Within PBEsol+U, KGaTe2 [I-42d] is found to have a computed VBM–CBM gap of 1.3 eV.

C15 NbCo2 [Fd-3m] (+3% uniaxial strain along [111], other dimensions held) was studied in r2SCAN meta-GGA, where its DOS within ~0.2 eV of E_F equals 1.539 states/eV per atom, its E_strained − E_unstrained equals 14.60 meV/atom and its uniaxial stress σ (positive in tension) equals 11.76 GPa.